Simulation summary

Crystal & Space group & Functional & Imaginary part of the interband dielectric function at 0.5 eV & Imaginary part of the interband dielectric function at 0.75 eV & Imaginary part of the interband dielectric function at 1 eV & Imaginary part of the interband dielectric function at 1.25 eV & Imaginary part of the interband dielectric function at 1.5 eV & Imaginary part of the interband dielectric function at 2 eV \\
\hline
SrIn & I4/mmm & r2SCAN meta-GGA & 21 & 31 & 33 & 41 & 22 & 16 \\